When LiAgGa2Se4 (space group I-4) is calculated with DFT-r2SCAN, the volume per atom is 24.1 Å3/atom.